At the hybrid DFT (HSE06) level, C7H16AgN3O4 (P-1) shows a calculated band-gap energy of 5.2 eV.
According to DFT (r2SCAN), Ca2Cu4GaSi3 (P4mm) has a bulk modulus B of 94 GPa.
According to DFT (r2SCAN), Li2Pb3PuS6 (C2/m) has a m_e* of 13.00 m0.
At the DFT (r2SCAN) level, SrMg2Au2 (I4/mmm) (remark: metallic, and in good metals electrons carry most of the heat) shows a bulk/shear modulus ratio of 2.92, a speed of longitudinal sound waves of 3.33 km s⁻¹, a S-wave velocity V_S of 1.61 km s⁻¹, a mean sound velocity v_m of 1.81 km s⁻¹, a Debye temperature of 188 K and a theoretical minimum κ_L of 0.44 W m⁻¹ K⁻¹.
According to DFT (r2SCAN), Ag3OF (C2/m) has a plasma frequency of 0.60 eV, a Fermi-surface rms average of v_F of 1.77 ×10⁵ m/s, a bulk resistivity × electron mean free path of 289 ×10⁻¹⁶ Ω m², a lowest free-carrier plasma energy of 0.47 eV, a maximum plasma frequency of 0.72 eV and a resistivity–mean free path product along the best axis of 211 ×10⁻¹⁶ Ω m².
According to DFT (r2SCAN), NiRuRh2 (P4/mmm) has a Ni–Rh nearest-neighbor distance of 2.60 angstrom and a Ru–Rh nearest-neighbor distance of 2.65 angstrom.
At the hybrid DFT (HSE06) level, Rb3BiSb2O6 (P-3m1) shows a calculated direct gap E_g^dir of 2.43 eV, a calculated band gap including spin-orbit coupling of 1.77 eV and a calculated SOC-corrected minimum direct gap of 1.77 eV.
At the DFT (r2SCAN) level, WNi5Ir4 (P-1) shows a calculated band-gap energy of 0.0 eV.